Relaxed structures from a DFT study of an O vacancy near the interface of amorphous La2O3 on amorphous HfO2

They can include metastable forms and reference structures, such as a clean host or a free molecule. Learned potentials proposed many of the starting structures, and made any amorphous part.

A reaction's end (HHf40La36O133, charge +1), relaxed in HSE06:
210
Lattice="11 0 0 0 11 0 0 0 24.8596" pbc="T T T"
La 1.959 9.296 0.062
O 4.412 6.201 0.291
Hf 9.616 7.189 0.309
O 8.24 2.209 0.356
La 1.127 4.8 0.409
O 0.506 7.57 0.801
La 7.558 10.606 0.885
O 0.707 10.92 0.911
La 4.454 1.967 1.12
La 7.536 4.414 1.398
O 8.81 8.589 1.429
O 0.251 3.023 1.516
O 5.873 8.673 1.534
O 9.494 5.66 1.638
O 2.868 8.649 2.029
O 6.079 0.643 2.36
O 4.306 3.733 2.525
La 4.007 6.004 2.743
O 1.53 5.675 2.875
La 0.82 0.802 3.008
O 6.408 5.876 2.97
O 3.302 0.884 3.174
La 0.833 7.93 3.202
La 4.574 9.806 3.215
La 7.761 7.791 3.392
O 8.071 3.519 3.491
O 9.527 0.31 3.55
La 10.571 4.247 3.554
La 7.594 1.286 4.12
O 9.828 7.812 4.418
O 1.128 9.967 4.43
O 1.067 2.676 4.462
O 6.664 9.451 4.526
La 3.512 2.8 4.569
La 6.522 4.685 4.999
O 4.141 5.123 4.967
O 3.918 8.282 4.994
O 5.833 2.506 5.617
La 9.931 10.028 5.687
O 10.105 4.374 5.791
O 7.379 6.659 5.764
La 2.687 10.347 6.227
O 8.491 0.832 6.308
La 2.785 6.471 6.548
La 5.793 8.302 6.503
La 9.675 6.535 6.615
O 0.776 7.576 6.559
O 2.78 1.84 6.653
La 0.492 2.654 6.792
O 5.083 10.436 7.098
O 0.631 10.726 7.144
La 6.58 1.163 7.492
O 1.741 4.488 7.615
O 9.204 8.768 7.662
O 3.254 8.487 7.835
O 4.505 5.513 8.001
La 3.696 3.369 8.269
La 0.645 8.849 8.583
O 9.697 5.97 8.911
O 7.493 2.61 9.142
O 5.997 8.011 9.101
O 0.481 2.277 9.184
La 4.526 9.895 9.396
O 4.423 1.352 9.47
O 7.041 10.87 9.556
La 7.905 4.808 9.767
La 8.132 8.923 9.753
La 9.458 1.315 9.87
La 0.605 4.917 9.988
La 4.104 6.574 9.994
O 1.795 7.045 10.031
O 2.227 10.199 9.96
O 10.25 9.976 10.26
O 2.819 3.865 10.399
La 2.115 1.318 10.591
O 9.602 3.638 10.763
La 6.1 1.808 11.149
O 5.932 4.131 11.167
O 4.003 8.539 11.57
O 7.879 5.967 11.814
La 1.424 8.814 11.777
H 10.664 0.311 11.939
O 8.393 1.249 12.014
O 0.115 1.141 12.183
O 3.837 1.603 12.288
O 4.426 5.859 12.358
O 10.815 7.158 12.381
O 7.796 9.546 12.377
O 0.977 4.676 12.466
La 3.15 3.867 12.78
Hf 6.398 5.134 12.874
La 9.749 3.169 12.989
La 8.697 7.672 13.202
O 2.095 10.705 13.201
Hf 4.264 7.661 13.333
O 7.285 3.326 13.405
O 6.06 0.788 13.546
Hf 8.079 0.082 13.558
O 2.256 7.485 13.583
O 6.247 7.18 13.71
Hf 0.75 6.191 13.83
Hf 3.942 0.362 13.926
Hf 0.607 0.448 14.385
O 4.399 9.415 14.408
O 9.648 1.302 14.545
O 1.225 2.338 14.523
O 5.22 4.354 14.486
O 10.577 4.592 14.733
Hf 6.282 2.467 14.938
O 2.381 5.027 14.888
O 7.88 5.82 14.903
O 4.163 1.983 15.011
O 10.305 7.229 15.081
O 4.437 7.034 15.484
O 7.654 8.911 15.515
O 7.465 0.769 15.655
Hf 6.533 7.103 15.781
O 2.565 10.894 15.826
Hf 1.103 3.725 15.966
O 8.073 3.277 16.086
Hf 4.099 4.882 16.117
Hf 9.378 5.413 16.189
Hf 9.694 8.865 16.191
O 10.94 10.88 16.252
Hf 3.905 9.08 16.373
O 5.047 10.989 16.406
Hf 9.231 1.416 16.721
O 5.428 2.996 16.845
O 2.887 3.402 16.84
O 0.392 5.619 16.906
Hf 6.781 10.255 17.003
Hf 3.74 1.515 17.143
O 10.671 2.868 17.127
O 8.701 7.151 17.117
O 5.896 5.552 17.223
O 2.195 8.361 17.192
O 5.694 8.454 17.202
O 8.773 10.405 17.457
O 3.311 6.012 17.637
Hf 1.431 10.31 17.622
Hf 7.07 3.644 17.865
O 10.839 8.9 17.857
O 1.83 1.366 18.027
O 8.722 4.851 18.078
O 7.819 1.787 18.207
O 3.466 10.323 18.208
Hf 1.401 6.579 18.323
O 10.046 1.069 19.032
O 1.398 4.483 19.014
Hf 4.788 6.229 18.981
O 6.204 10.297 18.955
O 4.583 1.681 19.119
Hf 0.559 2.611 19.17
Hf 8.853 6.5 19.221
O 8.453 8.493 19.268
Hf 9.803 10.027 19.354
O 6.803 6.507 19.639
O 0.877 10.406 19.607
O 10.826 6.909 19.671
O 6.985 3.41 19.864
O 4.399 4.536 19.852
Hf 4.434 10.79 19.925
O 2.681 6.625 20.078
O 4.74 7.926 20.079
Hf 6.64 8.614 20.142
O 9.929 3.273 20.323
Hf 8.401 1.873 20.352
Hf 5.21 2.834 20.798
Hf 2.395 4.663 20.84
O 8.466 10.79 20.798
O 1.69 2.6 20.855
O 3.104 9.642 21.098
O 10.324 9.127 21.242
O 9.032 5.857 21.303
O 5.697 9.965 21.378
O 0.612 5.203 21.516
Hf 1.196 9.965 21.495
O 4.087 1.057 21.635
O 6.665 1.68 21.65
Hf 3.578 7.661 21.84
O 7.518 7.96 21.8
Hf 10.799 7.027 21.936
O 3.691 3.493 22.067
Hf 10.086 4.047 22.289
O 6.078 4.258 22.283
O 9.045 2.218 22.41
O 1.513 8.139 22.433
Hf 7.315 5.96 22.496
Hf 8.531 9.587 22.538
O 2.968 5.854 22.566
O 5.343 6.711 22.694
O 1.086 0.426 22.75
Hf 2.43 2.045 22.873
Hf 4.986 10.758 23.101
O 9.647 8.084 23.33
O 0.615 3.126 23.378
O 8.36 4.418 23.432
Hf 7.233 2.595 23.476
Hf 4.463 4.79 23.618
O 4.091 8.87 23.617
O 10.59 5.778 23.67
O 6.681 9.48 23.806
O 9.075 10.742 23.971
O 3.37 0.621 24.13
O 6.043 1.004 24.224
O 7.384 6.66 24.442
O 3.039 3.459 24.458
La 10.44 1.475 24.606
Hf 5.662 7.795 24.626
O 5.839 3.656 24.731
